## a-SiO2 with OH coverage of 4.1 nm⁻², C atom (in a molecule with no bond to the surface; bonded to H and 2 N; C-N 1.33 Å) of intact adsorbed 1,2,4-triazole, coverage 0.69 per nm²
r2SCAN ΔSCF on r2SCAN+rVV10 geometries results
remark: its lab check passed, but had no case like this; one small patch, and a learned potential made the glass; the surface is metastable, as it has a lower form
EB(C 1s) (adsorbate-free surface E_vac = 0, calibrated to one experimental line): 292.88 eV